According to DFT-r2SCAN, Cl on C's site next to interstitial O in 4H-SiC in P63mc (4H polytype, charge +3, on the C site with 4 Si at 1.88 to 1.90 Å) (remark: such values missed their lab check) has an initial-state C 1s binding-energy shift from the perfect crystal (one atom 2.8 Å from the defect's centre) of 1.54 eV, an initial-state Si 2p binding-energy shift from the perfect crystal (one atom 2.9 Å from the defect's centre) of 0.96 eV, an initial-state Si 2p binding-energy shift from the perfect crystal (one atom 3.1 Å from the defect's centre) of 1.15 eV, an initial-state C 1s binding-energy shift from the perfect crystal (one atom 3.1 Å from the defect's centre) of 1.43 eV, an initial-state C 1s binding-energy shift from the perfect crystal (one atom 3.2 Å from the defect's centre) of 1.37 eV and an initial-state Si 2p binding-energy shift from the perfect crystal (one atom 3.4 Å from the defect's centre) of 1.96 eV.
According to DFT-r2SCAN, the B–Sn complex (B$_{C}$–Sn$_{C}$) in C in Fd$\bar{3}$m, #227 (charge state +1) (remark: such values missed their lab check; one k-point can split like atoms by about 0.3 eV) has an initial-state C 1s binding-energy shift from the perfect crystal (mean over 3 atoms 1.8 Å from the defect's centre) of 0.78 eV, an initial-state C 1s binding-energy shift from the perfect crystal (mean over 3 atoms 2.5 Å from the defect's centre) of -0.37 eV, an initial-state C 1s binding-energy shift from the perfect crystal (mean over 2 atoms 2.6 Å from the defect's centre) of 0.91 eV, an initial-state C 1s binding-energy shift from the perfect crystal (mean over 2 atoms 2.9 Å from the defect's centre, the lower in value of 2 sorts there) of 0.76 eV, an initial-state C 1s binding-energy shift from the perfect crystal (mean over 3 atoms 2.9 Å from the defect's centre, the higher in value of 2 sorts there) of 1.44 eV and an initial-state C 1s binding-energy shift from the perfect crystal (mean over 3 atoms 3.3 Å from the defect's centre) of 1.00 eV.